First-principles data

Calculations on the (001) surface of Zr3PbC in Pnma with r2SCAN yield a vacuum work function of 2.99 eV. Calculations on Mo2Ni in I4/mmm, tetragonal with r2SCAN yield a magnetic moment of 0.00 μ_B/atom. Calculations on the Sc16Co24Ir7As(20-1) surface in C2/m, monoclinic with r2SCAN yield a specific surface energy of 1.94 J/m2. With r2SCANh, we obtain for Sr8GaHf7N16 in C2/m (no spin) a density of 8.24 g/cm³. Calculations on KSb2Se4 in P-1 with r2SCAN+rVV10 yield an enthalpy of formation of -0.57 eV per atom. With r2SCAN, we obtain for Ti5Re4Zn in P4/mmm a bulk modulus of 199 GPa. Calculations on Bi3FeNb12O36 in P1, triclinic with r2SCAN yield a density of 5.86 g/cm³, an energy above the convex hull of competing phases of 31 meV/atom and a crystal binding energy relative to isolated atoms of 6.27 eV per atom. With band alignment in G0W0 (on r2SCAN's bands), we obtain for the (110) surface of Ba(ClO3)2·H2O in C2/c (remark: about 0.3 eV more on a face of like energy) a G0W0 ionization potential of the most stable surface of 9.42 eV and a G0W0 electron affinity of the most stable surface of 0.33 eV.